Simulation summary

When Zn on Si's site next to Zn on Si's site in diamond cubic Si in Fd-3m (charge +1, spin 1/2, about C2h symmetry, nucleus: Zn with 3 Si at 2.37 to 2.41 Å and 1 Zn at 2.77 Å, part of the defect, 2.37 Å from the atom with the most spin, mean of 2 alike) is calculated with DD-PBE0 on HSE06 geometries (remark: probably depends on the cell's size; sensitive to the k-mesh; the isotropic part lacks core polarization), the ⁶⁷Zn Fermi contact parameter a is -11.2 MHz and the b(⁶⁷Zn) (hyperfine convention A∥ = a + 2b) is 4.64 MHz.
We ran PBEsol on HSE06 geometries on a defect pair of interstitial H and Zn on the Ga site in GaInO4Zn in P2/m, #10 (Ga and Zn ordered in rows, charge +1, spin 1/2, about C1 symmetry, nucleus: Zn with 5 O at 1.93 to 2.17 Å, part of the defect, 2.06 Å from the atom with the most spin) (remark: the isotropic part lacks core polarization) and found that its ⁶⁷Zn Fermi contact parameter a is -9.25 MHz and its b(⁶⁷Zn) (hyperfine convention A∥ = a + 2b) is -1.03 MHz.
When a defect pair of a Zn monovacancy and a Mg atom occupying a Zn lattice site in OZn (charge +1, spin 3/2, about Cs symmetry, nucleus: Zn with 4 O at 1.94 to 2.00 Å, 2.0 Å from the atom with the most spin, mean of 2 alike, the higher in isotropic coupling's size of 2 such) is calculated with DD-PBE0 on HSE06 geometries (remark: the isotropic part lacks core polarization), the ⁶⁷Zn Fermi contact parameter a is -6.37 MHz and the b(⁶⁷Zn) (hyperfine convention A∥ = a + 2b) is -0.64 MHz.